Computed values

AlCl2I (C2/m), on the lattice of GaCl2I; r²SCAN+D3(BJ) (remark: without LO-TO splitting); highest Γ-point phonon frequency: 550 cm^-1
Ca2SrZn2 (Cmmm); DFT-PBEsol (remark: without LO-TO splitting); highest Γ-point phonon frequency: 176 cm^-1
Ba3CoO6 (C2/m); DFT-PBEsol (remark: without LO-TO splitting); highest Γ-point phonon frequency: 641 cm^-1
ordered Cd0.2Zn0.8Se0.4Te0.6 (R3m), +2% uniaxial strain along [1-100]; Stillinger-Weber (force field) (remark: without LO-TO splitting); highest Γ-point phonon frequency: 310 cm^-1
BaCa2SeO6 (R-3); optB88-vdW (remark: without LO-TO splitting); highest Γ-point phonon frequency: 604 cm^-1
Al2In3SbTe6 (C2/m); DFT-r2SCAN (remark: without LO-TO splitting); highest Γ-point phonon frequency: 226 cm^-1
Ge3PbSi6 (Imm2); DFT-r2SCAN (remark: without LO-TO splitting); highest Γ-point phonon frequency: 475 cm^-1
ordered Cd0.5Mg0.5O (P4/mmm); DFT-PBEsol (remark: without LO-TO splitting); highest Γ-point phonon frequency: 496 cm^-1
GeSb2Se4 (R-3m), at 1.5 GPa; rVV10 (remark: without LO-TO splitting); highest Γ-point phonon frequency: 198 cm^-1
Ta2W2Ag (I4/mmm); DFT-r2SCAN (remark: without LO-TO splitting); highest Γ-point phonon frequency: 190 cm^-1
IrRh2Al3 (P4/mmm); DFT-r2SCAN (remark: without LO-TO splitting); highest Γ-point phonon frequency: 418 cm^-1
stannite Cu2HgSe4Sn; N12 (remark: without LO-TO splitting); highest Γ-point phonon frequency: 226 cm^-1
LaMgPdSi2 (I-4m2); DFT-PBEsol (remark: without LO-TO splitting); highest Γ-point phonon frequency: 414 cm^-1
MoPdV (P4/nmm); DFT-PBEsol (remark: without LO-TO splitting); highest Γ-point phonon frequency: 270 cm^-1
FeLu3Sb (P4/mmm), on the lattice of La3FeSb; PET-OMat-S (machine-learned potential) (remark: without LO-TO splitting); highest Γ-point phonon frequency: 152 cm^-1
GaBPSb (I212121); DFT-r2SCAN (remark: without LO-TO splitting); highest Γ-point phonon frequency: 610 cm^-1